B₁₀Ba₂Pt (Pbam), temperature: 300, bands: hse06, doping: 20 | r²SCAN's bands fitted to HSE06's (with spin-orbit coupling) | signed HSE06+SOC energy gap of the underlying bands (negative = overlap) 0.18 eV